Calculated properties

formula & case & functional & remark & N_contacts/A for H(film)–Mo(electrode) [per nm²] & smallest interatomic separation between film-side H and electrode-side Mo [angstrom] & mean contact distance between the film's hydrogen and the electrode's molybdenum atoms [angstrom] & N_contacts/A for Al(film)–Mo(electrode) [per nm²] & smallest interatomic separation between film-side Al and electrode-side Mo [angstrom] & mean contact distance between the film's aluminum and the electrode's molybdenum atoms [angstrom] \\
\hline
w-Al0.67Sc0.33N(0001) capacitor (Mo(110) electrodes, shorted, V = 0) & 8 cation planes thick, ordered alloy with zigzag chains of the rarer cation, bcc Mo strained to fit the film, abrupt single-domain model, with 1/3 H added for each outermost cation at its top interface, polarized toward the top interface, at the interface that the polarization points toward & r2SCAN+rVV10 & not checked against measurements & 10.9 & 1.87 & 1.95 & 15.7 & 2.82 & 3.00 \\